Calculated properties

- near-interface O vacancy in interface model 2 of SiO2 on Si(001), 5.0 Å into the amorphous SiO2 from interface 1, total charge +1, reaction: Si-H-Si → Si-Si + H on a nearby anion: r2SCAN + harmonic transition-state theory (remark: one path at one site in one model; only H's modes are counted; no tunnelling; not checked against measurements) forward-rate isotope ratio, H over D, at T = 125 °C 1.7, forward-rate isotope ratio, H over D, at T = 400 °C 1.5
- gas-phase reaction VCp2 → VCp + Cp: a collision-limit estimate on ωB97M-V//PBE0-D3(BJ) (remark: not checked against measurements) log10 k∞ (s⁻¹), upper bound, 200 °C -34.9, log10 k∞ (s⁻¹), upper bound, 300 °C -25.2, log10 k∞ (s⁻¹), upper bound, 400 °C -18.4
- a single Ru adatom at a B step (with a triangular microfacet), with Co in every third site of its edge, of Ru(0001): transition-state theory on RPBE with PBEsol's prefactor (remark: the same calculation in r2SCAN+rVV10 missed its lab check on barriers; functionals disagree on its spin; the added element's arrangement is assumed) single-path rate of adatom descent at the step via the hopping mechanism at 25 °C 240 s⁻¹, single-path rate of adatom descent at the step via the hopping mechanism at 100 °C 25000 s⁻¹, single-path rate of adatom descent at the step via the hopping mechanism at 250 °C 4.9e+06 s⁻¹, single-path rate of adatom descent at the step via the hopping mechanism at 400 °C 9.1e+07 s⁻¹
- 2H-WS2 (space group P63/mmc), Sn on S's site: r2SCAN+rVV10 with HSE06 band edges ZPL energy for electron capture by the 0 charge state 0.91 eV, Franck-Condon shift dFC for capture of an electron by a center of charge 0 0.16 eV, mean energy of the phonons coupled to electron capture by a center of charge 0 21 meV, lower bound on the Huang–Rhys factor S for electron capture in charge state 0 7.4, classical electron capture barrier ΔEb (initial charge 0) 0.91 eV, emission linewidth at 300 K for electron capture by the 0 charge state 0.22 eV
- amorphous InGaZnO4 of low density (4.75 g/cm³), In atom (neighbours O at 2.03, 2.04, 2.07 and 2.25 Å; nearest metal Ga at 3.25 Å), defect-free, quenched sample 3: HSE06 ΔSCF on r2SCAN geometries (remark: not checked against measurements; a learned potential made the glass) In 3d core-level shift (CLS) from the mean In binding energy in the pristine film 0.43 eV
- gas-phase dissociative electron attachment e⁻ + InMe2Br → InMe2 + Br⁻: CCSD(T)//ωB97X-D3(BJ) (remark: not checked against measurements) thermochemical threshold at 0 K 0.54 eV
- Si(001)-(2×1) slab with the remaining surface sites passivated by hydrogen, band of the Si-Cl stretch of Cl bonded to Si (mixed with the motion of the slab's own bonds; one mode per cell) at the reacting site before the step Cl* + H* → HCl(g) (with one atom from each of two neighbouring top atoms that aren't dimerised (SiH-Cl and GeH-H); each site atom also has an outer H), lateral cell size 2.4 nm²: rev-vdW-DF2 (remark: not checked against measurements) IR intensity per cell with the field normal to the surface 22 km/mol
- gas-phase reaction Fe(Me-amd)3 + H2O → Fe(OH)(Me-amd)2 + HMe-amd, Me-amd: N,N'-dimethylacetamidinato: ωB97M(2)//PBE0-D3(BJ) (remark: not checked against measurements; the saddle lies below the separated products; a ground state's spin is unsure; the barrier from the reactants' complex may be much higher) single-step enthalpy of the transition state relative to separated reactants at 298 K 7.0 kJ/mol